Calculations on In2GaAlSbAs3 (Pmm2) with PET-OMat-S (machine-learned potential) yield a bulk modulus K of 51 GPa.
With PBE0@PBE, we obtain for a nanosheet of Sn2Ge2Se3S (remark: doubtful) an ionization potential (IP) of 5.2 eV.
With SevenNet-0 (machine-learned potential), we obtain for a (100)-oriented surface of orthorhombic Mo2CSi (Pmn21, orthorhombic) (6.0 Å film) a surface formation energy of 2.4 J m-2.
Experimentally, GaSe (phase not stated) has a formation enthalpy of -146.4 kJ/mol (298 K). Calculations on beta-GaSe (P63/mmc, hexagonal) with LAK (remark: doubtful: it includes the strain energy of another functional's geometry) yield a formation energy per atom of -0.7 eV per atom.
With r²SCAN, we obtain for substitutional tin in hcp Tl (under -1% of biaxial strain in the (0001) plane, 1 in 36) a density of states within about 0.4 eV of the Fermi energy of 0.420 states/eV per atom.
Calculations on a (010)-oriented surface of orthorhombic Al2InGaTe3Se (Immm, orthorhombic) (8.8 Å film) with r²SCAN yield a density of states within about 0.2 eV of the Fermi energy of 0.395 states/eV per atom.
Calculations on tetragonal Ga4AlPAs4 (I-4m2, tetragonal) with MACE-MPA-0 (machine-learned potential) (remark: without LO-TO splitting) yield a highest phonon wavenumber at q = 0 (without LO–TO splitting) of 344 cm-1.
Calculations on orthorhombic Cs2Au2I3Cl3 (Fmm2, orthorhombic) with GGA-PBE yield a formation energy per atom of -1.0 eV per atom.
Calculations on Nb (Im-3m) with GGA-PBEsol (remark: doubtful) yield a density of states within about 0.4 eV of the Fermi energy of 1.353 states/eV per atom.
With LDA, we obtain for zinc-site aluminum (site 2 of 2) in trigonal MgHg3Zn2O6 (P3m1, trigonal) (1 in 6) a calculated HOMO-LUMO gap of 0.000 eV.
With LDA, we obtain for a (010)-oriented surface of orthorhombic TiSiO4 (Cmmm, orthorhombic) (9.4 Å film) an average distance from each atom to its closest neighbor of 1.804 Å, a film thickness (nucleus to nucleus) of 8.556 Å and a min. internuclear distance of 1.698 Å.
With PET-OMat-S (machine-learned potential), we obtain for TaNbCo6 (P4/mmm) a bulk modulus K of 212 GPa.
With GGA-PBEsol, we obtain for a neutral tantalum-on-niobium antisite defect in tetragonal TaNbWC3 (I4mm, tetragonal) (30-atom cell) a density of states within about 0.4 eV of the Fermi energy of 0.345 states/eV per atom.
With PBE+D3(BJ), we obtain for monoclinic Al2PSb (Pm, monoclinic) a calculated band gap of 0.7 eV.
Calculations on a neutral vacancy on the hafnium sublattice (site 2 of 2) in trigonal Hf2ZrSe3Te3 (P3m1, trigonal) (36-atom cell, from the pure elements) with PBE+D3(BJ) yield an energy of formation of 4.7 eV.
With GGA-PBE, we obtain for boron-site zinc in cubic BN (F-43m, cubic) (12.5% Zn) (remark: doubtful) a net spin magnetization integrated over the cell of 0.418 μB and a largest local magnetic moment (spin contribution) of 0.058 μB.
Calculations on a sheet of NiBr2 (R-3m) (3 layers) with PBE+D3(BJ) yield an ionization potential (IP) of 5.9 eV.
Calculations on WTa (Ama2) with GGA-PBE (remark: doubtful: it includes the strain energy of another functional's geometry) yield a formation energy per atom of 0.1 eV per atom.
With PET-MAD-S 1.6 (machine-learned potential), we obtain for orthorhombic Zr3CN2 (Immm, orthorhombic) a mean atomic volume of 12 Å^3/atom.
Calculations on C15 MgCu2 with revPBE yield a density of states within about 0.4 eV of the Fermi energy of 0.384 states/eV per atom.
Calculations on orthorhombic Zr2W3Ti3Si8 (Pmm2, orthorhombic) with GGA-PBE yield a formation energy per atom of -0.3 eV per atom.
With GGA-PBE, we obtain for a (110)-oriented surface of cubic SmCd (Pm-3m, cubic) (5.5 Å film) an average distance from each atom to its closest neighbor of 3.280 Å, a film thickness (nucleus to nucleus) of 2.719 Å and a min. internuclear distance of 3.280 Å.
With GGA-PBEsol, we obtain for a (11-20)-oriented surface of rhombohedral Si2CGe (R3m, rhombohedral) (5.3 Å film) a surface formation energy of 1.3 J m-2.
With MACE-MPA-0 (machine-learned potential), we obtain for a (11-20)-oriented surface of hexagonal CoPd (P-6m2, hexagonal) (7.9 Å film) a surface formation energy of 1.6 J m-2.
Calculations on a nanosheet of tetragonal PtZnO2 (P4/nmm, tetragonal) (2 layers) with rev-vdW-DF2 yield a conduction band minimum below the vacuum level of 5.2 eV.
Calculations on a (010)-oriented surface of monoclinic MgZn3O4 (Cm, monoclinic) (4.9 Å film) with rigid-ion Morse (force field) yield a surface formation energy of 1.3 J m-2.
Calculations on tetragonal FeCu3Co4Mn4Ni4 (I4mm, tetragonal) with PET-OMat-S (machine-learned potential) yield a G_Hill of 57.19 GPa, a Hill-averaged Young's modulus of 154.0 GPa, an ω_max(Γ) of the simulation cell of 284.3 cm-1, a ΔH_mix relative to FeCoMnNi (P4mm) and CuCoMnNi (P4mm) of -1.448 meV per atom and a νH of 0.346.
Calculations on the (100) surface of ZrO2 (P42/nmc) (9.0 Å film) with HSE06@PBE yield an ionization potential (IP) of 6.3 eV.
Experimentally, InTe (I4/mcm) has a formation enthalpy of -17.2 kcal/mol (298 K). Calculations on rhombohedral InTe (R3m, rhombohedral) with PET-OMAD-S (machine-learned potential) (remark: doubtful: it includes the strain energy of another functional's geometry) yield a formation energy per atom of -0.3 eV per atom.
With GGA-PBE, we obtain for a thin (001)-oriented layer of TiSi (about 10 Å thick, with Cu for the outermost Si) (remark: doubtful) a work function of 3.9 eV.
Calculations on monoclinic Ti2HfVO8 (Pm, monoclinic) with revTPSS (remark: doubtful) yield a hole effective mass (harmonic mean over directions) of 4.913 mₑ.
With GGA-PBE, we obtain for sulfur-site chlorine (site 1 of 3) in a sheet of NbMoS3Se (5.56% Cl) (remark: doubtful: the average over energy may be far from the value at the Fermi level itself, and can even change the other way) a density of states within about 0.4 eV of the Fermi energy of 0.411 states/eV per atom.